Computed values

1. CaPtIn [Pnma]: r²SCAN theoretical density 8.67 g/cm³, energy relative to competing phases -29 meV per atom, cohesive energy per atom 4.33 eV/atom, total density of states (TDOS) at EF 0.42 per eV per atom
2. Y2SrO4 [#62]: r²SCAN theoretical density 5.35 g/cm³, energy relative to competing phases -11 meV per atom, cohesive energy per atom 6.68 eV/atom [expt.: density = 5.28 g/cm³ (ceramic, 298 K, bulk density of sintered sample, 98.8% dense)]
3. SrPd [Pm-3m]: r2SCAN+rVV10 theoretical density 6.47 g/cm³, cohesive energy per atom 3.70 eV/atom, total density of states (TDOS) at EF 0.313 per eV per atom
4. Sc3C [C2/m]: r²SCAN theoretical density 3.11 g/cm³, energy relative to competing phases 36 meV per atom, cohesive energy per atom 5.32 eV/atom, total density of states (TDOS) at EF 0.84 per eV per atom
5. Ga7Te10 [R32]: r2SCAN+rVV10 theoretical density 5.48 g/cm³, energy relative to competing phases -2 meV per atom, cohesive energy per atom 3.11 eV/atom
6. Fe2KAs2 [#139]: r²SCAN theoretical density 4.62 g/cm³, energy relative to competing phases -79 meV per atom, cohesive energy per atom 3.58 eV/atom
7. Ga2Sr3P4 [#15]: r2SCAN+rVV10 theoretical density 3.94 g/cm³, energy relative to competing phases -15 meV per atom, cohesive energy per atom 3.96 eV/atom [expt.: density = 3.931 g/cm³ (monoclinic, single crystal, 200 K, X-ray density)]
8. Ga4In2O9 [#12]: r2SCAN+rVV10 theoretical density 6.23 g/cm³, energy relative to competing phases 15 meV per atom, cohesive energy per atom 4.93 eV/atom
9. Zr6C5 [#12]: r²SCAN theoretical density 6.39 g/cm³, energy relative to competing phases -15 meV per atom, cohesive energy per atom 7.53 eV/atom, total density of states (TDOS) at EF 0.23 per eV per atom
10. NbCs4O4 [#82]: rev-vdW-DF2 theoretical density 3.80 g/cm³, energy relative to competing phases 84 meV per atom, total density of states (TDOS) at EF 0.27 per eV per atom
11. InLa2N [#63]: PBEsol theoretical density 7.20 g/cm³, energy relative to competing phases 5 meV per atom, total density of states (TDOS) at EF 0.59 per eV per atom
12. In2Zn3O6 [#160]: r²SCAN theoretical density 6.19 g/cm³, energy relative to competing phases 84 meV per atom, cohesive energy per atom 4.04 eV/atom